Simulation summary

Calculations on AgGa12Y4 [#229] with r2SCAN yield an occupation n_4d per Y atom of 2.3, an Y 4d-band center vs. E_F (occupied states) of -2.76 eV, an occupation n_4d per Ag atom of 9.6, an Ag 4d-band center vs. E_F (occupied states) of -5.89 eV, an occupation n_4s per Ga atom of 1.1 and a Ga 4s-band center vs. E_F (occupied states) of -6.46 eV. With r2SCAN, we obtain for Ge3Lu5O [#140] an occupation n_4p per Ge atom of 3.2, a Ge 4p-band center vs. E_F (occupied states) of -2.62 eV, an occupation n_2p per O atom of 4.8 and an O 2p-band center vs. E_F (occupied states) of -6.47 eV.